First-principles data

oxygen vacancy with incorporated chlorine near the interface between amorphous SiO₂ and the amorphous InGaZnO₄ beneath it, d_int = 5.6 Å (in a-SiO₂, from interface #1); HISS (remark: one site in one model; not checked against measurements); E_bind of Cl (isolated-atom reference, positive = stable against loss of the atom), same charge +1 with and without the atom: 4.78 eV
InP (indium monophosphide) in F-43m, cubic, magnesium on the indium sublattice at the P-core 30° Shockley partial dislocation, Burgers vector 1/6⟨112⟩, line along ⟨110⟩, glide plane (111), core structure: glide set, with its core atoms paired along the line, one defect per 16.7 Å of line; HSE06 on r²SCAN geometries (remark: the same calculation in r2SCAN missed its lab check in Si; includes the potential of a charged line, which depends on the cell); segregation energy to the dislocation with EF at VBM + 0.55 eV, sign chosen so that positive means attraction: 0.41 eV; segregation energy to the dislocation with EF at VBM + 1.29 eV, sign chosen so that positive means attraction: 0.41 eV
clean W(110) surface, surface W atom (bonded to H and 10 W, and to C of the adsorbate; level with the adsorbate-free surface's top heavy atom; one of 2 alike) beside the adsorbed product of the step Et* → CH2=CH2* + H* (earlier: Et is adsorbed alone), areal coverage of 0.88 per square nanometer; RPBE ΔSCF on r²SCAN+rVV10 geometries (remark: its lab check passed, but had no case like this; the product may have lower forms); EB(W 4f7/2) (EF = 0, calibrated to one experimental line): 31.22 eV; W 4f7/2 core-level shift with respect to the substrate line: -0.17 eV
Mo in Im-3m, randomly placed Pt atoms on Mo sites, 12.0 per 100 lattice sites; r²SCAN on PBEsol geometries; g(EF), electronic density of states per atom at the Fermi level: 0.69 states/(eV atom)
a Si dangling bond (backed by three Si) near the interface of Al2O3 on Si(001), 0.5 Å into the Si from interface 2, the lower (001) face of Si against Al2O3, total charge 0, reaction: among the atoms of Si• + HCl, a step that breaks O-H; hybrid DFT (HSE06) (remark: one path at one site in one model; a more direct path may be much lower; an end point may not be fully relaxed; more than one step, with one saddle converged; the path dips below its end; not checked against measurements); reverse reaction barrier: 0.25 eV
bilayer of PtSSe (S-Pt-Se from the bottom) in AbC BcA stacking, stacking sequence read from the bottom up, capital letters denote anions; HSE06 on r²SCAN+rVV10 geometries (remark: not checked against measurements); E_VBM relative to the top-surface vacuum level, at k = Γ + 0.25(K − Γ): -5.427 eV; proportion of the valence-band-edge state localised in layer 1 from the bottom: 60 %; proportion of the valence-band-edge state localised in layer 2 from the bottom: 40 %; conduction band edge Ec at 0.73 of the Γ–K distance from the zone center, relative to the vacuum level on the upper side: -3.921 eV; proportion of the conduction-band-edge state localised in layer 1 from the bottom: 10 %; proportion of the conduction-band-edge state localised in layer 2 from the bottom: 90 %
a free-standing (010) film of 10 cation layers cut from θ (C2/m) Al2O3, indexed on a 11.8 × 2.9 × 5.6 Å cell, bare; r²SCAN+rVV10 (remark: not checked against measurements); diagonal component of the surface stress tensor along the 5.61 Å cell edge (tension positive): -0.40 N/m; surface stress in the in-plane direction orthogonal to the 5.61 Å edge of the surface cell (positive values tensile): 3.42 N/m
MoSi2 in I4/mmm, cleavage through a sheet of Fe on Mo sites in the (001) plane, C11b structure, 2.44 Fe per nm² or 1 per 4 primitive cells of the plane, neutral cell, cut between atomic planes 1.33 Å apart, with Si outermost on both sides; RPBE on rescaled r²SCAN geometries (remark: not checked against measurements); change in relaxed cleavage energy per iron atom (energy of segregation from the crystal to the cleaved surface, negative means embrittlement): -1.13 eV; change in relaxed work of separation ΔW_sep/W_sep,0 relative to the pure crystal: -10.0 %; relaxed cleavage energy (sum over both faces): 3.91 J m-2
Pd in Fm-3m, He migration by the interstitial mechanism, at the highest saddle for diffusion in three dimensions, He next to 4 Pd; DFT (r2SCAN) (remark: run without spin, though r2SCAN would give the crystal moments; rough, from a coarse k-mesh); trace of the relaxation volume tensor: 10.4 Å^3
[Ni(NH₂OH)(OH)(H₂O)₄]+ in aqueous media, octahedral, triplet, ligand bound by 1 amine N, protonated at O on N; ligand, in any protonation state: hydroxylamine; B3LYP-D4/C-PCM with no outer waters; O–H distance for the bond involving the most positive hydrogen atom: 0.971 angstrom; zero-point energy: 402.8 kJ/mol; CN_Ni: 6
SiCl₃–H bond-breaking step SiHCl₃* → SiCl₃* + H* on Si-terminated NiSi₂(111) with 5.2 CH₂CHCH₂ nm⁻² preadsorbed, supercell area of 1.15 nm²; optB88-vdW//rev-vdW-DF2 (remark: the same calculation in rev-vdW-DF2 missed its lab check on clean surfaces' barriers; the layer has a lower arrangement that the search missed; the surface itself rearranges; the search may have missed a lower arrangement of the layer; no saddle was found on the path); highest energy on the proposed pathway, relative to the vapor-phase reactant: 0.39 eV
Se-substituted polar orthorhombic ZrO₂ (Pca2_1) with Se on 3.12% of the anion sites, stress-free Zr₃₂O₆₂Se₂ supercell, uniform polarization switching through the Pbcm phase, oxygen passing through the cation planes; r²SCAN+rVV10 (remark: not checked against measurements); switching barrier Eb: 77.9 meV per formula unit; energy of the switched state relative to the initial state, with the dopant sites unchanged: 0.1 meV per formula unit; Ps along c (ΔP/2): 55.4 μC cm⁻²
amorphous InGaZnO_x (In/Ga/Zn molar ratio 1/4/1), O atom (bonded to 1 In and 2 Ga at 1.84 to 2.17 Å), no defects, quench #5; HSE06 on r²SCAN geometries (remark: such values missed their lab check; a learned potential made the glass); NQCC C_Q for ¹⁷O: 6.38 MHz
α-cristobalite SiO2(101) with 4.9 single silanols per nm², reaction O-H* + SiMe2(OMe)2 → O-SiMe2(OMe)* + MeOH (first ligand exchange), 1.63 nm² cell; r²SCAN+rVV10 (remark: not checked against measurements); binding energy of the reactant to the surface (negative if bound): -0.97 eV; net energy change from isolated reactants to isolated products: -0.50 eV; net energy change from isolated reactants to isolated products at the most favorable site examined: -0.65 eV; relative energy of the adsorbed product state before desorption (separated reactants = 0): -1.16 eV; desorption energy of the gas-phase product: 0.66 eV
aqueous species Ag(C₂O₄)(OH)²⁻, linear, singlet, ligand bound by 1 carboxyl O; ligand, in any protonation state: oxalate; ωB97M-V/SMD//B3LYP-D4 with no outer waters; Ag–O(carboxy) WBI: 0.23; WBO(Ag–OH): 0.31
amorphous InGaZnO4 of low density (5.24 g/cm³), O atom (bonded to 2 In, 1 Ga and 1 Zn; to 1 In, 1 Ga and 1 Zn without the defect; 3.53 Å from the defect) at an O vacancy with one H 2.5 Å away (charge -1; as H on metal; the missing O was bonded to 1 In and 2 Zn; the metals nearest to the vacant site are Zn at 1.2 Å, In at 1.9 Å, Zn at 2.8 Å, Ga at 3.1 Å and Ga at 3.4 Å); HSE06 on r²SCAN geometries (remark: such values missed their lab check; a learned potential made the glass; metals trap two of the electrons, and in HSE06 such forms are almost never as stable as charge +1; the sign means little, as η is near 1); NQCC C_Q for ¹⁷O: 2.45 MHz
bare GaN(10-10), ordered monolayer of the thiol C12H10S (R-SH → RS* + H*, R = biphenyl-4-yl, H* on a surface anion), 2.43 molecules per nm², 2 per cell; BEEF-vdW on rev-vdW-DF2 geometries (remark: this kind of calculation missed its lab check; such changes were mostly too negative); work function shift relative to the uncoated surface, from the vacuum potential step in the absence of band bending: -0.68 eV
GaAs (gallium monoarsenide), Ga(As)–Zn(Ga), charge 0, spin 1/2, about Cs symmetry, nucleus: As with 4 Ga at 2.45 to 2.46 Å, 4.02 Å from the atom with the most spin, mean of 2 alike; PBEsol on HSE06 geometries (remark: probably depends on the cell's size); N↑ − N↓ in the atom's Voronoi cell: 0.054 electrons
B atom adsorbed on Rh(211) at a B precoverage of 10.3 nm⁻², supercell area of 1.07 nm²; r²SCAN+rVV10//rev-vdW-DF2 (remark: the same calculation in rev-vdW-DF2 missed its lab check on clean surfaces; the slab's lower magnetic state isn't used); formation energy relative to BH₃(g) and H₂(g): -1.38 eV; ΔΔE_ads vs. clean surface (positive = weaker binding): 0.98 eV
ZrO2 in Pca21, C on Zr's site; DD-RSH-CAM (remark: the carriers may be the host's own; a charge may not be stable; a further charge may be stable); highest stable charge state: 3 e
reaction HfCpN* + H* → HfN* + CpH* on Hf/N-terminated HfN(100); rev-vdW-DF2 (remark: this method missed its lab check; the saddle is only one stage's, and another may be higher; DFT didn't follow the whole path); activation energy Ea (reference: reactants adsorbed separately): 2.10 eV
the aqueous oxidation of the Ge-Si bond of GeH(SiH3)2-SiH3 (a cluster model of SiGe) by H2O2 with HCl, 3 further explicit waters, etchant at 1 mol/L, its parts already together, one-step oxidation; PBE0-D3(BJ)/SMD//B3LYP-D4 (remark: this method missed its lab check); Gibbs free energy of the reactant complex relative to the separated reactants at 25 °C: 30.9 kJ/mol; ΔGTS relative to separated reactants, Ge-O formation, Si-O formation, Ge-Si scission, O-O scission and transfer of 2 H, 25 °C: 124.9 kJ/mol; relative free energy of the product complex (PC) at 25 °C, with the sum of the isolated reactants set to zero: -391.9 kJ/mol
product complex of the gas-phase protolysis Mo(N(CH3)2)4 + CH3CH(CH3)OH → Mo(CH3CH(CH3)O)(N(CH3)2)3 + HN(CH3)2, in the singlet electronic state; PBE0-D3(BJ)//ωB97X-D3(BJ) (remark: not checked against measurements); H_rel (298 K, separated reactants as zero): -49.4 kJ/mol
AlN (aluminium nitride), Sc(Al)–Ti(Al), charge -1, spin 1, about Cs symmetry, nucleus: Al with 4 N at 1.84 to 1.90 Å, 3.18 Å from the atom with the most spin, mean of 2 alike; PBEsol on HSE06 geometries; ²⁷Al CQ: -3.33 MHz; N↑ − N↓ in the atom's Voronoi cell: 0.010 electrons
the aqueous cleavage of the Ge-Ge bond of Ge(OH)2F-GeH3 (a cluster model of germanium) by OH⁻, 3 further explicit waters, etchant at 1 mol/L, associative path; B3LYP-D4/C-PCM (remark: this method missed its lab check; ωB97M-V's barriers for Ge and SiGe are far above those from measured etch rates); free-energy increase ΔG at 25 °C between the two states identified by ωB97M-V as setting the barrier: 107.0 kJ/mol
splitting of surface-bound Ta(CH₃OH)(CH₃O)₃(NH) into surface-bound Ta(CH₃O)₃(NH) and CH₃OH on the nitrogen-terminated (10-11) face of the epsilon phase of TaN; optB88-vdW//rev-vdW-DF2 (remark: the same calculation in rev-vdW-DF2 missed its lab check); Ea from the adsorbed reactant: 0.30 eV
gallium zinc oxide (amorphous, 1 Ga per 1 Zn), O atom (bonded to 2 Ga and 2 Zn; to 2 Ga and 1 Zn without the defect; 3.30 Å from the defect) at interstitial H (charge +1; as a hydroxyl; nearest metals Ga at 2.4 Å, Zn at 2.6 Å, Zn at 2.6 Å, Ga at 2.6 Å and Zn at 2.7 Å); LAK on r²SCAN geometries (remark: such values missed their lab check; a learned potential made the glass); NQCC C_Q for ¹⁷O: 3.15 MHz
bare Si(100) in the p(2×2) buckled-dimer reconstruction, F atom (bonded to Ta; F-Ta 1.83 Å) of intact adsorbed TaF5, areal coverage of 0.85 per square nanometer; HSE06 ΔSCF on r²SCAN+rVV10 geometries (remark: not checked against measurements; partly dissociated, with a bond stretched by over 18%; less sure, as electrons probably drifted into a level that the hole pulls down); F 1s BE shift from the 5-atom average of F bonded to Ta in gas-phase TaF₅: -1.60 eV
Cr(111)/Pca2_1-ZrO₂(111)/Cr(111) junction in short circuit, 6 cation planes thick, bcc Cr strained to fit the film, abrupt single-domain model, polarization counted from cubic fluorite, at the interface that the polarization points away from; r²SCAN+rVV10 (remark: not checked against measurements; the electrode is strained by up to 6.5%; an electrode reconstructed); surface density of contacts between the film's O and the electrode's Cr: 15.3 per nm²; shortest O(film)–Cr(electrode) distance: 1.88 angstrom; average length of interfacial contacts between O atoms of the film and Cr atoms of the electrode: 2.02 angstrom; surface density of contacts between the film's Zr and the electrode's Cr: 30.6 per nm²; shortest Zr(film)–Cr(electrode) distance: 2.85 angstrom; average length of interfacial contacts between Zr atoms of the film and Cr atoms of the electrode: 3.31 angstrom
Mo(110)/a-Al₂O₃/Mo(110) MIM structure with 6.2 added oxygen atoms per nm², O atom (bonded to 4 Al at 1.84 to 2.08 Å; 2.5 Å from the defect's centre; 4.4 Å into the amorphous Al2O3 from the electrode's outer plane) at an O vacancy (3.7 Å into the amorphous Al2O3 from the electrode's outer plane) in a stack; r²SCAN ΔSCF (remark: atoms' shifts narrowly missed their lab check; one small model of the interface; the stack has a lower, rebuilt form); O 1s chemical shift relative to the same atom in the absence of the defect: 0.04 eV
bond scission step SiH₃CH₃* → SiH₂CH₃* + H* on the Co/Si-terminated (100) facet of CoSi at an initial coverage of 8.5 Cl* per nm², supercell area of 1.17 nm²; RPBE//rev-vdW-DF2 (remark: not checked against measurements; the surface itself rearranges; the layer rearranges into a higher form than its reference, and a lower one may exist); energy change of the surface reaction, each species adsorbed on its own: 1.25 eV
α-Ga₂O₃ (R-3c) doped with In on 6.25% of the Ga sites (2.6×10²¹ cm⁻³), periodically repeated neutral dopants, lattice constants fixed at the undoped r2SCAN values, no SOC; TASK on r²SCAN geometries (remark: the same calculation in HSE06 missed its lab check); computed Δ(EC − EV) on doping for the host-like band edges: 0.014 eV